Computed values

DFT (PBEsol) predicts that tetragonal AuTi3 (P4/mmm) ((001) biaxial strain, ε∥ = +2%, ε⊥ = 0) (remark: without LO-TO splitting) has a highest optical phonon frequency at Γ of 266 cm⁻¹.
SevenNet-l3i5+D3(BJ) (machine-learned potential) predicts that Be3Hg2ZnSe6 (P3m1) (remark: without LO-TO splitting) has a highest optical phonon frequency at Γ of 565 cm⁻¹.
DFT (PBEsol) gives orthorhombic AgAuCaBa (Amm2) (remark: without LO-TO splitting) a highest optical phonon frequency at Γ of 151 cm⁻¹.
r2SCAN meta-GGA gives orthorhombic Mg2SrO3 (Immm) (remark: without LO-TO splitting) a highest optical phonon frequency at Γ of 564 cm⁻¹.
DFT (PBEsol) predicts that tetragonal Zn3BeTe4 (P-4m2) (+1.2% equibiaxial strain in (100)) (remark: without LO-TO splitting) has a highest optical phonon frequency at Γ of 453 cm⁻¹.
r2SCAN meta-GGA gives cubic CuMoNbTi (F-43m) (-1% equibiaxial strain in (001)) (remark: without LO-TO splitting) a highest optical phonon frequency at Γ of 240 cm⁻¹.
r2SCAN meta-GGA predicts that tetragonal Bi4Sn2CdMg (I-4) (remark: without LO-TO splitting) has a highest optical phonon frequency at Γ of 232 cm⁻¹.
r2SCAN meta-GGA predicts that monoclinic CaCdBa2Se4 (P2/m) (remark: without LO-TO splitting) has a highest optical phonon frequency at Γ of 203 cm⁻¹.
SevenNet-0 (machine-learned potential) predicts that cubic SnCuRhHf (F-43m) (remark: without LO-TO splitting) has a highest optical phonon frequency at Γ of 149 cm⁻¹.
DFT (PBEsol) gives rhombohedral CdSe (R3m) (cell parameters taken from CdS) (remark: without LO-TO splitting) a highest optical phonon frequency at Γ of 232 cm⁻¹.
r2SCAN meta-GGA gives B2 NiMn (Pm-3m) (+1.5% uniaxial strain along [001]) (remark: without LO-TO splitting) a highest optical phonon frequency at Γ of 263 cm⁻¹.
SevenNet-0 (machine-learned potential) gives tetragonal SnIn (P4/mmm) (uniaxial strain ∥ [100]: -2%) (remark: without LO-TO splitting) a highest optical phonon frequency at Γ of 47 cm⁻¹.
DFT (PBEsol) gives rhombohedral SrBaSeTe (R3m) (remark: without LO-TO splitting) a highest optical phonon frequency at Γ of 141 cm⁻¹.
DFT (PBEsol) predicts that orthorhombic ordered Sn0.5Ge0.5 (Imm2) (remark: without LO-TO splitting) has a highest optical phonon frequency at Γ of 245 cm⁻¹.
rigid-ion Morse (force field) gives orthorhombic SnMgO3 (Pnma) (remark: without LO-TO splitting) a highest optical phonon frequency at Γ of 793 cm⁻¹.
r2SCAN meta-GGA gives rhombohedral AlGaIn3Sb5 (R3m) (shear strain of +3% between the [0001] and [1-100] directions) (remark: without LO-TO splitting) a highest optical phonon frequency at Γ of 313 cm⁻¹.